DFT results

r2SCAN+rVV10 gives a free-standing ZrO₂ slab (parent phase: monoclinic P21/c, orientation: (001), cation layers: 6) (bare slab subjected to a biaxial strain of +3%) (remark: not checked against measurements) a mean cation–anion bond length in cation layer 1 (numbered from the surface, average of the two faces) of 2.066 Å, a mean cation–anion bond length in cation layer 2 (numbered from the surface, average of the two faces) of 2.125 Å and a mean cation–anion bond length in cation layer 3 (numbered from the surface, average of the two faces) of 2.147 Å.
r2SCAN+rVV10 gives an unsupported (111) nanosheet of 5 cation layers taken from the cubic P-43m polymorph of HfO₂ (at -4.5% biaxial strain, bare, held to its symmetry) (remark: not checked against measurements; keeps its phase only while its symmetry is held) a mean bond length in cation plane 1 from the P+ surface of 2.141 Å, a mean bond length in cation plane 2 from the P+ surface of 2.136 Å, a mean bond length in cation plane 3 from the P+ surface of 2.138 Å, a mean bond length in cation plane 4 from the P+ surface of 2.137 Å and a mean bond length in cation plane 5 from the P+ surface of 2.152 Å.
r2SCAN+rVV10 predicts that a free-standing (010) film of 6 cation layers cut from polar orthorhombic (Pca21) Hf0.5Zr0.5O2 (polar axis c, Hf and Zr in alternate planes, with 2 × (O replaced by NH) on each face per 27 Å² cell) (remark: not checked against measurements) has a mean cation–anion bond length in cation layer 1 (numbered from the surface, average of the two faces) of 2.101 Å, a mean cation–anion bond length in cation layer 2 (numbered from the surface, average of the two faces) of 2.147 Å and a mean cation–anion bond length in cation layer 3 (numbered from the surface, average of the two faces) of 2.144 Å.